{"compound": "CH-substituted 1T-SnSe₂ single layer, CH on the Se sublattice, free-standing", "method": "rev-vdW-DF2", "remark": "such values missed their lab check", "transition level ε(+2/+1) measured from the VBM [eV]": -0.59, "transition level ε(+2/+1) measured down from the CBM [eV]": 1.30, "charge-state transition energy E(+2/+1) on the absolute vacuum scale [eV]": -6.77, "transition level ε(+1/−1) measured from the VBM [eV]": 0.43, "transition level ε(+1/−1) measured down from the CBM [eV]": 0.29, "charge-state transition energy E(+1/-1) on the absolute vacuum scale [eV]": -5.75}
{"compound": "diamond cubic Si", "space_group": "Fd-3m", "system": "Ge on Si's site next to interstitial C, net spin 1 μB at charge +1 and 0 μB at charge 0", "method": "HSE06", "transition level ε(+1/0) measured from the VBM [eV]": 0.32, "donor ionization energy (+1/0) [eV]": 0.82}
{"compound": "sapphire (Al₂O₃)", "system": "C–vacancy defect pair (CAl–VAl), charge-state-specific ground-state geometry", "method": "HSE06", "remark": "the spin is unsure; not checked against measurements", "acceptor ionization energy (0/−1) [eV]": 1.39, "pressure coefficient of the (0/-1) transition level relative to the valence band maximum [meV/GPa]": 2, "d[EC − ε(0/-1)]/dP [meV/GPa]": 49}
{"compound": "CuAu-ordered Ga₀.₅Al₀.₅As", "space_group": "P4̄m2, no. 115", "system": "interstitial Pd (Pdᵢ), chemically ordered alloy", "method": "G0W0@r²SCAN + r²SCAN relaxation energies", "remark": "a lower state may be missing; less sure for a partly filled d or f shell; not converged with the cell's size; not checked against measurements", "transition level ε(+1/0) measured from the VBM [eV]": 0.10}
{"compound": "monoclinic HfO₂", "space_group": "P2₁/c, no. 14", "system": "interstitial W (Wᵢ), net magnetization 1 μB (q = +5), 0 μB (q = +4)", "method": "HSE06", "remark": "the spin is unsure; an unsure charge correction", "transition level ε(+5/+4) measured from the VBM [eV]": 1.86, "transition level ε(+5/+4) measured down from the CBM [eV]": 3.86}
{"compound": "4H-SiC", "system": "N–Ti defect pair (NC–TiSi), charge-state-specific ground-state geometry", "method": "r2SCAN", "remark": "not checked against measurements", "transition level ε(+1/0) measured from the VBM [eV]": 1.96, "pressure coefficient of the (+1/0) transition level relative to the valence band maximum [meV/GPa]": 10, "d[EC − ε(+1/0)]/dP [meV/GPa]": -7}
{"compound": "3R-InSe", "system": "interstitial Li (Liᵢ)", "method": "HSE06 + a hydrogenic model with r²SCAN's band mass", "remark": "a lower state may be missing; this method missed its lab check", "transition level ε(+1/0) measured from the VBM [eV]": 1.13, "donor ionization energy (+1/0) [eV]": 0.02}
{"compound": "C", "space_group": "Fd3̄m, no. 227", "system": "O-vacancy complex (OC–VC), net magnetization 0 μB (q = +2), 1 μB (q = +1)", "method": "HISS", "remark": "may be a broken-symmetry spin state; this method missed its lab check", "transition level ε(+2/+1) measured from the VBM [eV]": 0.16, "transition level ε(+2/+1) measured down from the CBM [eV]": 5.86}
{"compound": "wurtzite AlN", "space_group": "P6₃mc, no. 186", "system": "O–H defect pair (O_N–Hᵢ), net magnetization 1 μB (q = +1), 0 μB (q = 0)", "method": "HISS", "remark": "one charge is never the lowest (negative U); this method missed its lab check", "transition level ε(+1/0) measured from the VBM [eV]": 1.86, "donor ionization energy (+1/0) [eV]": 4.76}
{"compound": "C-type La₂O₃", "system": "substitutional S on the O site (SO)", "method": "HSE06", "remark": "r2SCAN misplaces the host's 4f levels; the host's gap may be too narrow", "transition level ε(+2/0) measured from the VBM [eV]": 1.79, "transition level ε(+2/0) measured down from the CBM [eV]": 3.16, "acceptor ionization energy (0/−1) [eV]": 4.55, "transition level ε(0/−1) measured down from the CBM [eV]": 0.40}
{"compound": "tetragonal PbTiO₃", "system": "substitutional Rh on the Pb site (RhPb)", "method": "DD-RSH-CAM", "remark": "less sure for a partly filled d or f shell", "transition level ε(+1/0) measured from the VBM [eV]": 1.07, "donor ionization energy (+1/0) [eV]": 2.79, "acceptor ionization energy (0/−1) [eV]": 1.95, "transition level ε(0/−1) measured down from the CBM [eV]": 1.91}
{"compound": "zinc-blende GaP", "space_group": "F-43m", "system": "Ca on Ga's site", "method": "r²SCAN with HSE06 band edges", "remark": "this method missed its lab check", "acceptor ionization energy (0/−1) [eV]": 0.48, "transition level ε(0/−1) measured down from the CBM [eV]": 1.78}
{"compound": "InAl3As4", "space_group": "P-43m", "system": "Fe on Al's site, an ordered alloy", "method": "r²SCAN with HSE06 band edges", "remark": "less sure for a partly filled d or f shell; this method missed its lab check", "acceptor ionization energy (0/−1) [eV]": 1.06, "transition level ε(0/−1) measured down from the CBM [eV]": 1.09}
{"compound": "rutile SnO2", "space_group": "P42/mnm", "system": "Ir on Sn's site, in its lowest form at each charge", "method": "r2SCAN", "remark": "one charge would lose its carrier to a band; not checked against measurements", "transition level ε(+2/+1) measured from the VBM [eV]": -0.20, "pressure coefficient of the (+2/+1) transition level relative to the valence band maximum [meV/GPa]": -1, "d[EC − ε(+2/+1)]/dP [meV/GPa]": 54}
{"compound": "cubic Sc₂O₃", "system": "substitutional Br on the O site (BrO)", "method": "r²SCAN with HSE06 band edges", "remark": "the host's gap may be too narrow; the carriers probably lie mostly on the host's atoms; this method missed its lab check", "transition level ε(+1/0) measured from the VBM [eV]": 4.82, "donor ionization energy (+1/0) [eV]": 0.87, "acceptor ionization energy (0/−1) [eV]": 5.17, "transition level ε(0/−1) measured down from the CBM [eV]": 0.53}
{"compound": "beta-Si₃N₄", "system": "Ge–Ge defect pair (GeSi–GeSi), net magnetization 0 μB (q = 0), 1 μB (q = -1)", "method": "DD-r²SCAN", "remark": "one charge is never the lowest (negative U); the pair isn't bound at some charges", "acceptor ionization energy (0/−1) [eV]": 6.16, "transition level ε(0/−1) measured down from the CBM [eV]": 0.80}